Calculated properties

At the HSE06 hybrid DFT level, a threefold-coordinated Ga atom with one dangling bond and three N neighbours, near the interface between Al2O3 and Al0.25Ga0.75N(0001) (0.9 Å into the Al0.25Ga0.75N from interface 1, the Ga face, (0001), of Al0.25Ga0.75N against Al2O3, total charge 0, reaction: Ga-H + H2O → Ga-OH + H2) (remark: one path at one site in one model; the products have a lower arrangement; not checked against measurements) shows an energy of the final state relative to the neutral passivated site alone and H2O in the gas of 0.68 eV.